Computed values

We ran r²SCAN on an ordered alloy formed by replacing 1 out of every 8 In atoms with Y in InP (F-43m) (neutral In7YP8 cell of symmetry F-43m, in tension along [111], other stresses relaxed) and found that its shortest In–P bond length at peak stress among bonds present in the unstrained crystal is 2.55 Å, its longest In-P distance at maximum stress among pairs that are neighbours in the undeformed lattice is 3.06 Å, its shortest Y–P bond length at peak stress among bonds present in the unstrained crystal is 2.71 Å and its longest Y-P distance at maximum stress among pairs that are neighbours in the undeformed lattice is 2.87 Å.